Calculated properties

gas-phase reaction SiH3OCH(CH2N(CH3)2)(CH3) → Hdmap + SiH2, Hdmap: 1-dimethylamino-2-propanol by r2SCAN+rVV10//PBE0-D3(BJ) (remark: the same calculation in ωB97M-V missed its lab check on main-group barriers; the saddle lies below the separated products) -> ΔH‡_298 (single step) 247.5 kJ mol⁻¹
the gas-phase reaction Ge(iPr)Cl3 → GeHCl3 + propene by ωB97M-V//PBE0-D3(BJ) (remark: not checked against measurements) -> ΔH^‡(298 K), single step 360.5 kJ mol⁻¹, ΔG^‡ for one step at 298 K, 1 bar 362 kJ mol⁻¹, ΔG^‡ for one step at 500 K, 1 bar 362 kJ mol⁻¹, ΔG^‡ for one step at 700 K, 1 bar 362 kJ mol⁻¹
the gas-phase abstraction Ru(C2H5)Cp(CO)2 + H → Ru(C2H4)Cp(CO)2 + H2 by PW6B95-D3(BJ)//ωB97X-D3(BJ) (remark: the same calculation in ωB97M-V missed its lab check on activation energies) -> ΔH‡(298 K) relative to separated reactants on the doublet surface 10.5 kJ mol⁻¹
gas-phase reaction SiI3OH → SiI2O + HI by PBE0-D3(BJ) (remark: the same calculation in ωB97M-V missed its lab check on main-group barriers; the saddle lies below the separated products) -> ΔH‡_298 (single step) 225.9 kJ mol⁻¹, ΔS‡(298 K, 1 bar), single step -1 J/(mol K)
gas-phase reaction Hf(CH3O)3Cp + cyclo[NHSiH2NHSiH2] → Hf(cyclo[NSiH2NHSiH2])(CH3O)2Cp + CH3OH, second reactant: a molecular model of a silazane ring of two Si; surface modeled: silicon nitride by PW6B95-D3(BJ)//ωB97X-D3(BJ) (remark: not checked against measurements; a structure keeps a stray imaginary mode) -> ΔH‡ (298 K, singlet path, vs. separated reactants) 36.1 kJ mol⁻¹
the gas-phase abstraction Rh(Me-amd)(CO)2 + H → Rh(CH3NC(CH3)NCH2)(CO)2 + H2, Me-amd: N,N'-dimethylacetamidinate by PBE0-D3(BJ)//ωB97X-D3(BJ) (remark: the same calculation in ωB97M-V missed its lab check on activation energies) -> ΔH‡(298 K) relative to separated reactants on the doublet surface -3.5 kJ mol⁻¹
gas-phase reaction Mo(MeCp)(CO)2(NO) + Si(OH)4 → Mo(OSi(OH)3)(CO)2(NO) + MeCpH, second reactant: a molecular model of a silanol, in a model with no Si-H; surface modeled: silica; MeCpH: 1-methylcyclopentadiene by ωB97M-V//ωB97X-D3(BJ) (remark: not checked against measurements; the saddle lies below the separated products; another of the model's groups binds in the highest saddle, which may lie too low; part of the path wasn't followed, so the barrier may be higher) -> ΔH‡ (298 K, singlet path, vs. separated reactants) 108.3 kJ mol⁻¹
the gas-phase reaction MnCp2 + H2O → MnCp(OH) + CpH by ωB97M(2)//PBE0-D3(BJ) (remark: not checked against measurements; the saddle lies below the separated products; a ground state's spin is unsure; the barrier from the reactants' complex may be much higher) -> H$_{TS}$ − ΣH(separated reactants) at 298 K, one step 39.1 kJ mol⁻¹
gas-phase reaction InMe2(tBu) → InHMe2 + Me2C=CH2 by ωB97M-V//PBE0-D3(BJ) (remark: not checked against measurements) -> ΔH^‡(298 K), single step 154.6 kJ mol⁻¹, ΔG^‡ for one step at 298 K, 1 bar 164 kJ mol⁻¹, ΔG^‡ for one step at 500 K, 1 bar 169 kJ mol⁻¹, ΔG^‡ for one step at 700 K, 1 bar 173 kJ mol⁻¹
gas-phase reaction SiEt4 + H2S → SiEt3(SH) + C2H6 by PBE0-D3(BJ) (remark: not checked against measurements; the barrier from the reactants' complex may be much higher) -> H$_{TS}$ − ΣH(separated reactants) at 298 K, one step 190.8 kJ mol⁻¹, ΔS‡ (298 K, 1 bar), one step, relative to separated reactants -148 J/(mol K)
oxidative addition reaction Ru(CO)$_3$ + N$_2$H$_4$ → Ru(NH$_2$)$_2$(CO)$_3$ in the gas phase by r2SCAN-D4//ωB97X-D3(BJ) (remark: the same calculation in ωB97M-V missed its lab check on activation energies; spin-contaminated; a lower saddle may exist) -> ΔH‡ (298 K, singlet path, vs. separated reactants) -54.1 kJ mol⁻¹
gas-phase reaction NH3 + Si(OCH3)(OSiH3)3 → Si(OH)(OSiH3)3 + CH3NH2, second reactant: a molecular model of a methoxy group; surface modeled: silica by PBE0-D3(BJ)//ωB97X-D3(BJ) (remark: not checked against measurements) -> ΔH‡ (298 K, singlet path, vs. separated reactants) 282.0 kJ mol⁻¹
the gas-phase reaction SiF3(NEtMe) → SiF3(NHMe) + C2H4 by CCSD(T)//PBE0-D3(BJ) (remark: not checked against measurements) -> ΔH^‡(298 K), single step 313.2 kJ mol⁻¹
the gas-phase reaction SiH3(CF3) → SiH2 + CHF3 by r2SCAN-D4//PBE0-D3(BJ) (remark: the same calculation in ωB97M-V missed its lab check) -> ΔH^‡(298 K), single step 279.9 kJ mol⁻¹
gas-phase ligand-exchange reaction SnCl$_4$ + Si$_2$H$_6$ → SnHCl$_3$ + SiH$_3$SiH$_2$Cl by CCSD(T)//ωB97X-D3(BJ) (remark: not checked against measurements; its basis overbinds saddles with such heavy atoms, so the barrier is probably too low) -> ΔH‡ (298 K, singlet path, vs. separated reactants) 131.6 kJ mol⁻¹
the gas-phase oxidative addition PtCl2(CO) + N2H4 → Pt(NH2)2Cl2(CO) by ωB97M-V//ωB97X-D3(BJ) (remark: this method missed its lab check on activation energies; spin-contaminated) -> ΔH‡ (298 K, singlet path, vs. separated reactants) 53.9 kJ mol⁻¹
the gas-phase reaction CoCp2 → Co + [CH]1[CH][CH][CH]([CH]2[CH][CH][CH][CH]2)[CH]1 by ωB97M-V//PBE0-D3(BJ) (remark: this method missed its lab check on main-group barriers; the saddle lies below the separated products; spin-contaminated; a ground state's spin is unsure; a bond opens before this saddle, over an unknown barrier; the products need a change of spin) -> ΔH‡_298 (single step) 294.6 kJ mol⁻¹
gas-phase reaction Li(NMe2) → LiH + MeN=CH2 by r2SCAN-D4//PBE0-D3(BJ) (remark: not checked against measurements; the saddle lies below the separated products) -> ΔH^‡(298 K), single step 85.2 kJ mol⁻¹
gas-phase reaction BH2(OEt) → BH3 + MeCHO by r2SCAN-D4//PBE0-D3(BJ) (remark: not checked against measurements; the saddle lies below the separated products) -> ΔH^‡(298 K), single step 188.9 kJ mol⁻¹
the gas-phase reaction VOCl3 + H2O → VOCl2(OH) + HCl by PBE0-D3(BJ) (remark: not checked against measurements; the barrier from the reactants' complex may be much higher) -> H$_{TS}$ − ΣH(separated reactants) at 298 K, one step 53.0 kJ mol⁻¹, ΔS‡ (298 K, 1 bar), one step, relative to separated reactants -141 J/(mol K)
gas-phase reaction SiH3(SMe) → SiH2 + MeSH by ωB97M-V//PBE0-D3(BJ) (remark: not checked against measurements; the saddle lies below the separated products) -> ΔH^‡(298 K), single step 252.2 kJ mol⁻¹, ΔG^‡ for one step at 298 K, 1 bar 251 kJ mol⁻¹, ΔG^‡ for one step at 500 K, 1 bar 250 kJ mol⁻¹, ΔG^‡ for one step at 700 K, 1 bar 249 kJ mol⁻¹
gas-phase addition reaction of MoOCl$_3$ with SiH$_4$ giving MoH(SiH$_3$O)Cl$_3$ by PW6B95-D3(BJ)//ωB97X-D3(BJ) (remark: not checked against measurements) -> ΔH‡(298 K) relative to separated reactants on the doublet surface 62.2 kJ mol⁻¹
gas-phase reaction GaH2(NMe2) → GaH + HNMe2 by r2SCAN-D4//PBE0-D3(BJ) (remark: not checked against measurements) -> ΔH^‡(298 K), single step 228.2 kJ mol⁻¹
the gas-phase reaction S(NEtMe)2 → SH(NEtMe) + MeN=CHMe by PBE0-D3(BJ) (remark: not checked against measurements) -> ΔH^‡(298 K), single step 365.9 kJ mol⁻¹, one-step activation entropy at 298 K and 1 bar 4 J/(mol K)
gas-phase protolysis Ru(EtCp)(dmpd) + HCOOH → Ru(EtCp)(HCOO) + Hdmpd, Hdmpd: 2,4-dimethyl-1,3-pentadiene, dmpd: 2,4-dimethylpentadienyl by PBE0-D3(BJ)//ωB97X-D3(BJ) (remark: the same calculation in ωB97M-V missed its lab check on activation energies; the saddle lies below the separated products; part of the path wasn't followed, so the barrier may be higher) -> ΔH‡ (298 K, singlet path, vs. separated reactants) 61.0 kJ mol⁻¹
the gas-phase reaction Y(OiPr)3 + H2O → Y(OH)(OiPr)2 + iPrOH by ωB97M-V//PBE0-D3(BJ) (remark: not checked against measurements; the saddle lies below the separated products; the reactants first form a complex; the barrier from the reactants' complex may be much higher) -> H$_{TS}$ − ΣH(separated reactants) at 298 K, one step -80.8 kJ mol⁻¹, one-step Gibbs activation energy at 298 K and 1 bar with respect to the free reactants -29 kJ mol⁻¹, one-step Gibbs activation energy at 500 K and 1 bar with respect to the free reactants 8 kJ mol⁻¹, one-step Gibbs activation energy at 700 K and 1 bar with respect to the free reactants 44 kJ mol⁻¹
protonolysis reaction HfCl$_4$(g) + CH$_3$OH(g) → Hf(CH$_3$O)Cl$_3$(g) + HCl(g) by PW6B95-D3(BJ)//ωB97X-D3(BJ) (remark: the same calculation in ωB97M-V missed its lab check on activation energies) -> ΔH‡ (298 K, singlet path, vs. separated reactants) 0.8 kJ mol⁻¹
gas-phase reaction AlH2(EtCp) → AlH + EtCpH, EtCpH: 1-ethylcyclopentadiene by RPBE//PBE0-D3(BJ) (remark: the same calculation in ωB97M-V missed its lab check on main-group barriers; a bond opens before this saddle, over an unknown barrier) -> ΔH‡_298 (single step) 174.5 kJ mol⁻¹
homogeneous gas-phase reaction of the Ta(N(CH$_3$)$_2$)5 precursor with SiH$_4$ (silylated product Ta(N(CH$_3$)$_2$)4(SiH$_3$), byproduct HN(CH$_3$)$_2$) by PW6B95-D3(BJ)//ωB97X-D3(BJ) (remark: not checked against measurements) -> ΔH‡ (298 K, singlet path, vs. separated reactants) 113.8 kJ mol⁻¹
the gas-phase reaction AsH2(OEt) → AsH3 + MeCHO by r2SCAN-D4//PBE0-D3(BJ) (remark: not checked against measurements) -> ΔH^‡(298 K), single step 269.5 kJ mol⁻¹
protonolysis reaction WO$_2$Cl$_2$(g) + CH$_3$OH(g) → WO$_2$(CH$_3$O)Cl(g) + HCl(g) by PW6B95-D3(BJ)//ωB97X-D3(BJ) (remark: the same calculation in ωB97M-V missed its lab check on activation energies) -> ΔH‡ (298 K, singlet path, vs. separated reactants) 22.2 kJ mol⁻¹
abstraction RhCl(CO)$_2$(g) + CH$_3$(g) → Rh(CO)$_2$(g) + CH$_3$Cl(g) by CCSD(T)//ωB97X-D3(BJ) (remark: the same calculation in ωB97M-V missed its lab check on activation energies; its basis overbinds saddles with such heavy atoms, so the barrier is probably too low) -> ΔH‡(298 K) relative to separated reactants on the doublet surface 35.2 kJ mol⁻¹